## BaTiGe3O9 (P-6c2)
r2SCAN results
principal EFG component V_zz at the Ba site: 13.5 ×10²¹ V/m²
EFG asymmetry (Ba): 0.00
magnitude of the Ba quadrupole coupling constant: 76.8 MHz
highest ν_NQR(Ba): 38.4 MHz
principal EFG component V_zz at the Ti site: -0.37 ×10²¹ V/m²
EFG asymmetry (Ti): 0.00

## La-Ni-Zn compound LaNi6Zn6 (Immm)
r2SCAN results
principal EFG component V_zz at the La site: -3.23 ×10²¹ V/m²
EFG asymmetry (La): 0.00
magnitude of the La quadrupole coupling constant: 16.1 MHz
highest ν_NQR(La): 3.44 MHz